DFT results

ZnHg2STe2 (P3m1, no. 156) by DFT (PBEsol) => lowest Γ-point phonon frequency excluding acoustic modes (imaginary reported as negative) 18.68 cm-1
AgAuScY (F-43m, no. 216) by PET-MAD-S 1.6 (machine-learned potential) => lowest Γ-point phonon frequency excluding acoustic modes (imaginary reported as negative) 55.55 cm-1
RhLaSi2 (Cmcm, no. 63) by DFT (PBEsol) => lowest Γ-point phonon frequency excluding acoustic modes (imaginary reported as negative) 78.93 cm-1
Zn5S2SeTe2 (Cm) by DFT (PBEsol) => lowest Γ-point phonon frequency excluding acoustic modes (imaginary reported as negative) 48.80 cm-1
InAgAuY (F-43m, no. 216) by PET-OMAD-S (machine-learned potential) => lowest Γ-point phonon frequency excluding acoustic modes (imaginary reported as negative) 78.30 cm-1
VTi2Zr2N5 (I4mm, no. 107) by DFT (PBEsol) => lowest Γ-point phonon frequency excluding acoustic modes (imaginary reported as negative) 115.0 cm-1
HgTeCl (P-1, no. 2) by rVV10 => lowest Γ-point phonon frequency excluding acoustic modes (imaginary reported as negative) 29.44 cm-1
Au4MnY (P4/mmm, no. 123) by DFT (PBEsol) => lowest Γ-point phonon frequency excluding acoustic modes (imaginary reported as negative) 53.83 cm-1
CoRh4Ir5 (P4/mmm, no. 123) by DFT (r2SCAN) (remark: doubtful) => lowest Γ-point phonon frequency excluding acoustic modes (imaginary reported as negative) 58.97 cm-1
Ga3Sr2 (Fdd2, no. 43) by PET-OMat-S (machine-learned potential) => lowest Γ-point phonon frequency excluding acoustic modes (imaginary reported as negative) 40.43 cm-1
CuPtLa2Mg4 (Amm2, no. 38) by PET-OMAD-S (machine-learned potential) => lowest Γ-point phonon frequency excluding acoustic modes (imaginary reported as negative) 65.81 cm-1
Hf6C5O (C2/m, no. 12) by SevenNet-0 (machine-learned potential) => lowest Γ-point phonon frequency excluding acoustic modes (imaginary reported as negative) 102.5 cm-1
MoW2Nb8 (C2/m, no. 12) by MACE-MPA-0 (machine-learned potential) => lowest Γ-point phonon frequency excluding acoustic modes (imaginary reported as negative) 117.5 cm-1
Pt3Ba (R-3m, no. 166) by DFT (PBEsol) => lowest Γ-point phonon frequency excluding acoustic modes (imaginary reported as negative) 25.67 cm-1
Ni2PdTi2 (P4/mbm, no. 127) by EAM (force field) => lowest Γ-point phonon frequency excluding acoustic modes (imaginary reported as negative) -25.86 cm-1
Zr4PtAg (P4/mmm) by PET-MAD-S 1.6 (machine-learned potential) => lowest Γ-point phonon frequency excluding acoustic modes (imaginary reported as negative) 71.17 cm-1